Computed values

MoNbN (P4/nmm) by PET-OMat-S (machine-learned potential) => K_0 279 GPa